Computed values

r2SCAN on HSE06 geometries run on h-BN in P63/mmc, No. 194, pair made of a vacant B site and substitutional O on the N site, at the measured lattice, charge -1, spin 1/2, about C2v symmetry, nucleus: N with 2 B at 1.39 to 1.40 Å, with the most spin, mean of 2 alike (remark: in a test radical the isotropic part was over 25% off the all-electron value) finished: ¹⁴N isotropic hyperfine coupling constant = 104 MHz, ¹⁴N dipolar HFCC A_dip (A∥ = A_iso + 2A_dip) = 22.0 MHz
hybrid DFT (HSE06) run on wurtzite AlN in P63mc, B on Al's site next to Mg on Al's site, charge +1, spin 1, about Cs symmetry, nucleus: N with 3 Al at 1.89 to 1.92 Å, with the most spin finished: ¹⁴N isotropic hyperfine coupling constant = 12.6 MHz, ¹⁴N dipolar HFCC A_dip (A∥ = A_iso + 2A_dip) = 18.5 MHz, ¹⁴N NQCC = 5.71 MHz, quadrupolar asymmetry parameter ηQ = 0.06, N↑ − N↓ in the atom's Voronoi cell = 0.818 electrons, Ns↑ − Ns↓ in the atom's PAW sphere = 0.019 electrons
r2SCAN on HSE06 geometries run on GaN, substitutional Rh on the Ga site, charge +1, spin 1/2, about C1 symmetry, nucleus: N with 3 Ga at 1.94 to 1.99 Å and 1 Rh at 1.98 Å, 1.98 Å from the atom with the most spin (remark: in a test radical the isotropic part was over 25% off the all-electron value) finished: ¹⁴N isotropic hyperfine coupling constant = 20.3 MHz, ¹⁴N dipolar HFCC A_dip (A∥ = A_iso + 2A_dip) = 7.35 MHz